Calculated properties

compound  case  theory  remark  log10 of the equilibrium fractional coverage of the molecular (non-dissociated) precursor state at 250 °C, ignoring its reactions
amorphous SiO2 with 4.1 OH per nm²  (1-ethyl-1,4-cyclohexadiene)(ethylbenzene)ruthenium adsorbed on a full inhibitor layer of (dimethylamino)trimethylsilane (bound by SiMe3(NMe2) + H* → SiC3H9* + C2H7N; 2.8 per nm²), less one molecule per cell,, 1.45 nm² cell, gas at 10 Pa  transition-state theory on ωB97M-V//r2SCAN+rVV10  not checked against measurements; one patch of a glass that a learned potential made; the slab has a lower form; with estimated vibrations  -6.7